## AgBi5S8 (space group C2/m), (31-2) surface
DFT (r2SCAN) results
surface formation energy: 0.31 J/m²

## Si₂BP (space group I-42d, #122), (001)-oriented surface
r2SCAN+rVV10 results
surface formation energy: 1.92 J/m²

## TiNb₃S₆ (space group P6₃22, #182), (0001)-oriented surface
r2SCAN+rVV10 results
surface formation energy: 1.17 J/m²

## YPd₄Au₃ (space group Pmma, #51), (010)-oriented surface
DFT (r2SCAN) results
surface formation energy: 1.39 J/m²